Simulation summary

At the HSE level, Nb3Au (space group Pm-3n, #223) shows a DOS near EF (about ±0.2 eV) of 1.089 states/eV per atom.

According to r2SCAN+D3(BJ)-ATM, CaSnP2O8 (space group C2/m, #12) has a mean atomic volume of 12.5 Å3/atom.